## Ir2RhTe6 in C2/m, (110) surface, film thickness 7.9 Å
r²SCAN results
work function: 5.08 eV

## GaZr3O in Cmcm, (100) surface, film thickness 5.2 Å
HSE results
work function: 3.29 eV